{"formula": "HfCl4 adsorbed on fluorinated rutile GeO2(110), with 5.6 terminal F and 5.6 bridging F per nm²", "case": "coverage 0.93 per nm², intact", "xc": "RPBE-D3//r2SCAN+rVV10", "remark": "not checked against measurements; depends on the slab's thickness", "E_ad (negative values indicate attraction to the surface) [eV]": -0.32}
{"formula": "gas-phase ion-pair formation e⁻ + Ir(EtCp)(cod) → Ir(EtCp)⁻ + cod⁺ + e⁻", "case": "cod: 1,5-cyclooctadiene", "xc": "B2GP-PLYP-D3(BJ)//ωB97X-D3(BJ)", "remark": "not checked against measurements", "E_th (thermochemical, 0 K) [eV]": 13.11}